{"formula": "La-Pt-Cu compound La2PtCu2", "sg": "C2/m", "xc": "r2SCAN", "⟨q_Bader⟩(La) [e]": 1.42, "⟨q_Bader⟩(Pt) [e]": -1.47, "⟨q_Bader⟩(Cu) [e]": -0.68}
{"formula": "Sn3AsSCl", "sg": "P2_1/m", "xc": "r²SCAN+rVV10", "⟨q_Bader⟩(Sn) [e]": 0.88, "⟨q_Bader⟩(As) [e]": -0.91, "⟨q_Bader⟩(S) [e]": -1.02, "⟨q_Bader⟩(Cl) [e]": -0.72}
{"formula": "Sc-Hf-Ni-Sn compound ScHfNi2Sn2", "sg": "P3m1", "xc": "r2SCAN", "⟨q_Bader⟩(Sc) [e]": 1.54, "⟨q_Bader⟩(Hf) [e]": 1.54, "⟨q_Bader⟩(Ni) [e]": -0.91, "⟨q_Bader⟩(Sn) [e]": -0.63}
{"formula": "ordered CaIn0.5Ga0.5", "sg": "P4/mmm", "xc": "r2SCAN", "⟨q_Bader⟩(Ca) [e]": 1.30, "⟨q_Bader⟩(In) [e]": -1.22, "⟨q_Bader⟩(Ga) [e]": -1.38}
{"formula": "sodium copper aluminum phosphide Na2CuAlP2", "sg": "Ibam", "xc": "r2SCAN", "⟨q_Bader⟩(Na) [e]": 0.83, "⟨q_Bader⟩(Cu) [e]": 0.16, "⟨q_Bader⟩(Al) [e]": 2.17, "⟨q_Bader⟩(P) [e]": -1.99}
{"formula": "Cs4NiP2S8", "sg": "P-1", "xc": "r²SCAN+rVV10", "⟨q_Bader⟩(Cs) [e]": 0.82, "⟨q_Bader⟩(Ni) [e]": 0.55, "⟨q_Bader⟩(P) [e]": 1.63, "⟨q_Bader⟩(S) [e]": -0.89}
{"formula": "Zr5GeBi3", "sg": "P6_3/mcm", "xc": "r2SCAN", "⟨q_Bader⟩(Zr) [e]": 1.12, "⟨q_Bader⟩(Ge) [e]": -1.40, "⟨q_Bader⟩(Bi) [e]": -1.41}
{"formula": "lithium copper iodide Li3CuI4", "sg": "I-42m", "xc": "r²SCAN+rVV10", "⟨q_Bader⟩(Li) [e]": 0.89, "⟨q_Bader⟩(Cu) [e]": 0.39, "⟨q_Bader⟩(I) [e]": -0.76}
{"formula": "ordered CoAs0.5P0.5", "sg": "Pmn2_1", "xc": "r2SCAN", "⟨q_Bader⟩(Co) [e]": 0.22, "⟨q_Bader⟩(As) [e]": -0.14, "⟨q_Bader⟩(P) [e]": -0.30}
{"formula": "rubidium tantalum bromide RbTaBr6", "sg": "F-43m", "xc": "r²SCAN+rVV10", "⟨q_Bader⟩(Rb) [e]": 0.88, "⟨q_Bader⟩(Ta) [e]": 2.33, "⟨q_Bader⟩(Br) [e]": -0.53}
{"formula": "sodium iron oxide Na2FeO4", "sg": "Cmcm", "xc": "r²SCAN+U", "⟨q_Bader⟩(Na) [e]": 0.90, "⟨q_Bader⟩(Fe) [e]": 1.88, "⟨q_Bader⟩(O) [e]": -0.92}
{"formula": "C13H21NO2", "sg": "P-1", "xc": "r²SCAN+rVV10", "⟨q_Bader⟩(C) [e]": 0.14, "⟨q_Bader⟩(H) [e]": 0.10, "⟨q_Bader⟩(O) [e]": -1.29, "⟨q_Bader⟩(N) [e]": -1.21}
{"formula": "C20H28N6O6S2", "sg": "P-1", "xc": "r²SCAN+rVV10", "⟨q_Bader⟩(C) [e]": 0.15, "⟨q_Bader⟩(H) [e]": 0.24, "⟨q_Bader⟩(O) [e]": -1.41, "⟨q_Bader⟩(N) [e]": -1.34, "⟨q_Bader⟩(S) [e]": 3.39}
{"formula": "RaSi6ON8", "sg": "Imm2", "xc": "r2SCAN", "⟨q_Bader⟩(Ra) [e]": 1.62, "⟨q_Bader⟩(Si) [e]": 3.21, "⟨q_Bader⟩(O) [e]": -1.71, "⟨q_Bader⟩(N) [e]": -2.39}
{"formula": "Mg-Pt-Al compound Mg3Pt2Al", "sg": "Fd-3m", "xc": "r2SCAN", "⟨q_Bader⟩(Mg) [e]": 1.53, "⟨q_Bader⟩(Pt) [e]": -3.21, "⟨q_Bader⟩(Al) [e]": 1.83}
{"formula": "Sc-Ag-Zn compound Sc6Ag3Zn", "sg": "P2_1/m", "xc": "r2SCAN", "⟨q_Bader⟩(Sc) [e]": 1.34, "⟨q_Bader⟩(Ag) [e]": -1.99, "⟨q_Bader⟩(Zn) [e]": -2.09}
{"formula": "potassium magnesium rhodium fluoride KMgRhF6", "sg": "Imma", "xc": "r2SCAN", "⟨q_Bader⟩(K) [e]": 0.94, "⟨q_Bader⟩(Mg) [e]": 1.79, "⟨q_Bader⟩(Rh) [e]": 1.68, "⟨q_Bader⟩(F) [e]": -0.74}
{"formula": "chromium zinc gallium carbide Cr4ZnGaC2", "sg": "P-6m2", "xc": "r2SCAN", "⟨q_Bader⟩(Cr) [e]": 1.02, "⟨q_Bader⟩(Zn) [e]": -0.42, "⟨q_Bader⟩(Ga) [e]": -0.47, "⟨q_Bader⟩(C) [e]": -1.60}
{"formula": "cerium platinum antimonide CePt5Sb", "sg": "P-1", "xc": "r2SCAN", "⟨q_Bader⟩(Ce) [e]": 1.74, "⟨q_Bader⟩(Pt) [e]": -0.51, "⟨q_Bader⟩(Sb) [e]": 0.82}
{"formula": "Sc-Hf-Rh-Cu compound ScHfRhCu", "sg": "F-43m", "xc": "r2SCAN", "⟨q_Bader⟩(Sc) [e]": 1.56, "⟨q_Bader⟩(Hf) [e]": 1.50, "⟨q_Bader⟩(Rh) [e]": -2.03, "⟨q_Bader⟩(Cu) [e]": -1.04}
{"formula": "Zr-Nb-Cu compound ZrNbCu", "sg": "P4/nmm", "xc": "r2SCAN", "⟨q_Bader⟩(Zr) [e]": 1.09, "⟨q_Bader⟩(Nb) [e]": -0.36, "⟨q_Bader⟩(Cu) [e]": -0.74}
{"formula": "Sc-Zr-Rh compound ScZrRh6", "sg": "P6_3/mmc", "xc": "r2SCAN", "⟨q_Bader⟩(Sc) [e]": 1.62, "⟨q_Bader⟩(Zr) [e]": 1.73, "⟨q_Bader⟩(Rh) [e]": -0.56}
{"formula": "Ca-Au-Ga compound CaAu4Ga2", "sg": "I4/mmm", "xc": "r2SCAN", "⟨q_Bader⟩(Ca) [e]": 1.46, "⟨q_Bader⟩(Au) [e]": -0.63, "⟨q_Bader⟩(Ga) [e]": 0.53}
{"formula": "C16H13N3O6S", "sg": "P-1", "xc": "r²SCAN+rVV10", "⟨q_Bader⟩(C) [e]": 0.23, "⟨q_Bader⟩(H) [e]": 0.14, "⟨q_Bader⟩(O) [e]": -1.04, "⟨q_Bader⟩(N) [e]": -0.81, "⟨q_Bader⟩(S) [e]": 3.15}
{"formula": "copper silver antimonide CuAgSb", "sg": "I4/mmm", "xc": "r2SCAN", "⟨q_Bader⟩(Cu) [e]": 0.09, "⟨q_Bader⟩(Ag) [e]": -0.06, "⟨q_Bader⟩(Sb) [e]": -0.03}
{"formula": "ordered LaSe0.75S0.25", "sg": "Cmmm", "xc": "r²SCAN+rVV10", "⟨q_Bader⟩(La) [e]": 1.54, "⟨q_Bader⟩(Se) [e]": -1.51, "⟨q_Bader⟩(S) [e]": -1.64}
{"formula": "La-Mg-In compound La5Mg4In", "sg": "P4/mmm", "xc": "r2SCAN", "⟨q_Bader⟩(La) [e]": 0.77, "⟨q_Bader⟩(Mg) [e]": -0.61, "⟨q_Bader⟩(In) [e]": -1.40}
{"formula": "Ca-Mg-Pt compound CaMgPt", "sg": "Pnma", "xc": "r2SCAN", "⟨q_Bader⟩(Ca) [e]": 1.35, "⟨q_Bader⟩(Mg) [e]": 1.44, "⟨q_Bader⟩(Pt) [e]": -2.79}
{"formula": "Mg-Ti-Ni compound MgTi2Ni2", "sg": "P4/mbm", "xc": "r2SCAN", "⟨q_Bader⟩(Mg) [e]": 1.47, "⟨q_Bader⟩(Ti) [e]": 1.18, "⟨q_Bader⟩(Ni) [e]": -1.92}
{"formula": "V-Sn compound VSn2", "sg": "P6_222", "xc": "r2SCAN", "⟨q_Bader⟩(V) [e]": 0.77, "⟨q_Bader⟩(Sn) [e]": -0.39}
{"formula": "CdI2Cl8", "sg": "C2/c", "xc": "r²SCAN+rVV10", "⟨q_Bader⟩(Cd) [e]": 1.22, "⟨q_Bader⟩(I) [e]": 1.15, "⟨q_Bader⟩(Cl) [e]": -0.44}
{"formula": "barium aluminum tin fluoride Ba2AlSn2F11", "sg": "P3_2", "xc": "r2SCAN", "⟨q_Bader⟩(Ba) [e]": 1.76, "⟨q_Bader⟩(Al) [e]": 2.63, "⟨q_Bader⟩(Sn) [e]": 1.58, "⟨q_Bader⟩(F) [e]": -0.85}